Calculated properties

Q: What does r²SCAN give for MgZnO2 (Pna21, no. 33)?
A: The D_calc is 4.26 g cm⁻³ and the energy above the convex hull of competing phases is 53 meV per atom.

Task: estimate the r²SCAN+rVV10 result for CsTh2As2P (P3m1, no. 156).
Answer: D_calc 6.74 g cm⁻³, energy above the convex hull of competing phases 26 meV per atom and E_coh 5.18 eV/atom

Q: What does r²SCAN give for ScHf6N8 (Fm-3m, no. 225)?
A: The D_calc is 11.30 g cm⁻³, the energy above the convex hull of competing phases is 28 meV per atom, the E_coh is 7.29 eV/atom and the electronic DOS g(EF) is 0.12 per eV per atom.

Task: estimate the r²SCAN result for La3Pd15Bi2 (P63/mmc, no. 194).
Answer: D_calc 11.18 g cm⁻³, E_coh 4.46 eV/atom and electronic DOS g(EF) 0.34 per eV per atom